DFT results

Crystal  Space group  Functional  Result  lab value
ZnSnAs2  P-4m2, #115  DFT-PBEsol  shear modulus (Hill average) 31.38 GPa; Young's modulus (Hill average) 80.46 GPa; energy relative to the I-42d structure 4.45 meV/atom; Poisson's ratio (Hill average) 0.282; longitudinal speed of sound in a polycrystal 4.322 km/s; transverse speed of sound in a polycrystal 2.381 km/s  ZnSnAs2 (I-42d): Young's modulus = 97.7 GPa, transverse speed of sound = 2.49 km/s
ordered BiSbS1.5Te1.5  R3m, #160  DFT (LDA)  shear modulus (Hill average) 26.36 GPa; Young's modulus (Hill average) 65.94 GPa; Poisson's ratio (Hill average) 0.251  -